DFT results

ZrLi4CO6 (No. 5) by DFT (r2SCAN) → average nearest-neighbor distance at the 3-coordinate Zr site 1.953 Å
TaZrCSi (No. 160) by DFT (PBE) (remark: doubtful) → average nearest-neighbor distance at the 3-coordinate Zr site 2.293 Å
MoZrC (No. 157) by DFT (PBEsol) (remark: doubtful) → average nearest-neighbor distance at the 3-coordinate Zr site 2.279 Å